Simulation summary

Q: What does DFT-PBEsol give for Ca3 Ge4 Mg1 O12 (Pm)?
A: The ⟨d⟩ from the Mg site to its 10 NNs is 2.477 Å.